r²SCAN+rVV10 predicts that KMoO4Rb [C2/m, monoclinic] has a formation energy per atom of -2.29 eV per atom.